CrFeIrPt [Pmm2], 1:1 superlattice by DFT-PBEsol (remark: not the ground state; doubtful) -> N(E) within ~0.4 eV of EF 1.008 states/eV per atom, spin polarisation of the electronic states near the Fermi level 9.35 %, largest atomic spin magnetic moment 2.064 μ_B
Ru2Ni4Al2C [P4/mmm] by DFT-HSE06 -> N(E) within ~0.4 eV of EF 0.363 states/eV per atom